Simulation summary

Crystal & System & Theory & Computed band-gap energy [eV] & observed \\
\hline
ruthenium (Ru) & (10-10) facet, 4.6 Å slab & AM05 & 0.0 & bulk Ru (hexagonal, P63/mmc): band gap 0 eV (a metal, no gap) \\